First-principles data

formula; system; theory; remark; result
methyl-terminated amorphous SiO₂ with residual OH (2.8 Si-CH₃ and 1.4 OH per nm²), a model of SiOCH; reaction OH* + toluidine → C7H8N* + H2O (toluidine = p-toluidine), slab cell with a surface area of 1.45 nm²; ωB97M-V//r2SCAN+rVV10; "r2SCAN+rVV10 missed its lab check on barriers; one patch of a glass that a learned potential made; the slab may have a lower form"; "activation barrier relative to the adsorbed state 1.99 eV; transition-state energy referenced to the reactants at infinite separation 0.89 eV"
(111) surface of silicon with one H atop every top-layer Si atom; "etch step (*Si)2SiCl2 + HCl(g) → (*Si)SiCl3 + *SiH (HCl breaking the Si-Si back bond; once the site has reacted with 1 HCl), A = 1.15 nm² per surface cell"; RPBE//r2SCAN+rVV10; r2SCAN+rVV10 missed its lab check on barriers; "E_a from the adsorbed state 2.00 eV; energy of the TS referenced to the separated reactants 2.02 eV; activation energy of the reverse reaction 2.05 eV"